Calculated properties

optB88-vdW gives Cu-site Co (CoCu) in YCuBC (No. 129) (sublattice concentration 1/8) (remark: doubtful: it includes the strain energy of another functional's geometry) a substitutional energy of -0.45 eV.

rVV10 gives Sn-site Ni (NiSn) in berndtite (SnS₂) (No. 164) (sublattice concentration 1/9) a substitutional energy of 0.95 eV.

r²SCAN+rVV10 predicts that Sb-site Al (AlSb) in Pd₆Ge₂Sb (No. 157) (sublattice concentration 1/6) (remark: doubtful) has a substitutional energy of -1.42 eV.

DFT-PBEsol gives Pt-site Pb (PbPt) (site 2 of 2) in Pt₂Cu₄Al₉ (No. 146) (sublattice concentration 1/4) a substitutional energy of 5.48 eV.

BEEF-vdW predicts that vanadium-site Mn (Mn_V) in NbVO₅ (No. 62) (sublattice concentration 1/4) (remark: doubtful: it includes the strain energy of another functional's geometry) has a substitutional energy of 3.85 eV.

DFT-HSE06 predicts that Ga substituting for Zn in La3ZnO6 (Cmc21) (1 in 4) has a substitutional energy of -3.93 eV.

r²SCAN+rVV10 gives Sn-site Ge (GeSn) in RhSn₂ (No. 140) (sublattice concentration 1/16) a substitutional energy of 0.41 eV.

DFT-PBEsol predicts that C-site N (NC) in RbAgC₂ (No. 123) (sublattice concentration 1/16) has a substitutional energy of -0.91 eV.

DFT-HSE06 predicts that Ge-site P (PGe) in argutite (GeO₂) (sublattice concentration 1/16) (remark: doubtful: it includes the strain energy of another functional's geometry) has a substitutional energy of 2.15 eV.

BEEF-vdW predicts that B-site Hg (HgB) (site 1 of 5) in MgB₇ (No. 74) (sublattice concentration 1/28) has a substitutional energy of 7.98 eV.

DFT (LDA) gives Nb substituting for Hf in Zn2HfO4 (Pbam) (1 in 4) (remark: doubtful: it includes the strain energy of another functional's geometry) a substitutional energy of 3.33 eV.

DFT (LDA) predicts that Al-site Zn (ZnAl) in Zr₃In₂Al (No. 123) (sublattice concentration 1/4) (remark: doubtful: it includes the strain energy of another functional's geometry) has a substitutional energy of 0.43 eV.

DFT-r2SCAN predicts that Ge substituting for Zn (site 2 of 2) in 4H-ZnS (P63mc) (1 in 16) has a substitutional energy of 2.80 eV.

r²SCAN+rVV10 predicts that Bi-site Ge (GeBi) (8-fold site) in MgLa₃Bi₅ (No. 193) (sublattice concentration 1/20) has a substitutional energy of 0.87 eV.

PET-MAD-S 1.6+D3(BJ) (machine-learned potential) predicts that Te-site As (AsTe) (next to 4 Cd) in ordered Cd₀.₆Hg₀.₄Te (No. 8) (sublattice concentration 1/15) has a substitutional energy of 1.25 eV.

DFT-HSE06 gives Zn-site Ag (AgZn) in wurtzite ZnTe (No. 186) (sublattice concentration 1/18) a substitutional energy of 1.73 eV.

DFT-HSE06 predicts that Ir-site Sc (ScIr) in L10 NbIr (sublattice concentration 1/16) has a substitutional energy of 1.22 eV.

DFT-r2SCAN predicts that Hg-site Au (AuHg) in HgZn₂S₂Se (No. 156) (sublattice concentration 1/4) has a substitutional energy of 1.14 eV.

DFT (LDA) predicts that Si-site Sn (SnSi) (site 2 of 4) in RuSi₄P₄ (No. 1) (sublattice concentration 1/16) (remark: doubtful: it includes the strain energy of another functional's geometry) has a substitutional energy of 0.88 eV.

TM gives Ti substituting for Bi in Bi4Si3O12 (I-43d) (1 in 8) (remark: doubtful: it includes the strain energy of another functional's geometry) a substitutional energy of -2.55 eV.

PET-OMat-S+D3(BJ) (machine-learned potential) predicts that Se-site Te (TeSe) (site 7 of 7) in Hf₃ZrSSe₇ (No. 156) (sublattice concentration 1/21) has a substitutional energy of 0.84 eV.

r²SCAN+D3(BJ) gives Se-site N (NSe) in 2Ha-TaSe₂ (sublattice concentration 1/16) (remark: doubtful: the cells may differ in a second way, such as a distortion that only some of them made, so their differences needn't come from the stated change) a substitutional energy of 0.70 eV.

r²SCAN+SOC gives Se-site Cl (ClSe) (site 1 of 5) in Pt₄SSe₅Te₂ (No. 156) (sublattice concentration 1/15) (remark: doubtful: it includes the strain energy of another functional's geometry) a substitutional energy of 0.38 eV.

BEEF-vdW gives Ta-site Mn (MnTa) in TaZn₃ (No. 123) (sublattice concentration 1/8) (remark: doubtful: it includes the strain energy of another functional's geometry) a substitutional energy of 0.20 eV.